Formula & Symmetry & System & Method & Remark & Energy relative to the unstrained cell [meV/atom] & Uniaxial stress, positive in tension [GPa] \\
\hline
TiCoAl & I4mm & under uniaxial strain of -0.5% in the [001] direction & EAM (force field) & doubtful: it relaxed to a cell whose proportions differ from the given one's by over 8% & 0.052 & -0.221 \\